{"formula": "Sc2AlGaW2O12", "sg": "P-3", "xc": "DFT (PBEsol)", "volume per atom [Å^3/atom]": 10.6}
{"formula": "monoclinic Ag1 Co1 Te4", "sg": "P2/m, monoclinic", "case": "under 1 GPa", "xc": "TM", "volume per atom [Å^3/atom]": 23.6}
{"formula": "TiCoNiZn", "sg": "F222", "xc": "hybrid DFT (HSE06)", "volume per atom [Å^3/atom]": 12.1}
{"formula": "orthorhombic Al1 As3 Ga2 In1 Sb1", "sg": "Amm2, orthorhombic", "case": "+3% biaxial strain parallel to (001)", "xc": "hybrid DFT (HSE06)", "volume per atom [Å^3/atom]": 26.6}